HSEsol gives CsMoBr₆ (R3̄m) a calculated band gap of 1.04 eV.